First-principles data

compound; space group; system; functional; remark; result
Ca3GeO; Pnma; (100) surface; r²SCAN; -; surface formation energy 0.83 J/m2
Ag2 Se4 Si1 Zn1; Pc; -; r²SCAN+rVV10; -; volume per atom 23.8 A^3/atom
In2 La4 Se7; P21/m; -; r²SCAN+rVV10; -; calculated energy band gap 1.20 eV
Al6 Cu7 O14 Sc1; R-3; N_O center; r²SCAN, against HSE06's band edges; -; "acceptor charge transition level referenced to the VBM 0.79 eV; ionisation energy of the defect's deepest level with respect to the closer band edge 0.79 eV; defect emission peak energy 2.34 eV; classical carrier capture barrier ΔE_b 3.48 eV"
Pt3 Sc1; P63/mmc; neutral v_Sc center, under scandium-rich conditions; r²SCAN; -; ΔE_f 5.43 eV
Al2 In2 Ni1 Pd7; Pm; -; r²SCAN+rVV10; -; net magnetic moment μ 0.00 Bohr magnetons per atom
MgCd2BeS4; Pc; (230) surface; r²SCAN; perhaps lowered by a distortion; surface formation energy 0.50 J/m2
(201)-oriented C1 F6 O2 Te1 surface; Cmmm; -; r²SCAN+rVV10; -; surface formation energy 0.13 J/m2
CuGeAsTe; C2/m; -; r²SCAN; -; calculated energy band gap 0.00 eV
Be1 K2 S2; Ibam; -; the study of doping limits (r²SCAN, against HSE06's band edges); -; "p-type pinning level E_pin − E_VBM 0.05 eV; n-type doping limit below the CBM 0.93 eV"
ordered Mg0.5Zn0.5P2; P41; -; LAK; -; E_form -0.44 eV atom⁻¹
Ti3W2O10; P21/c; -; r²SCAN+U; -; "elastic shear modulus 104 GPa; Young's modulus of elasticity 272 GPa"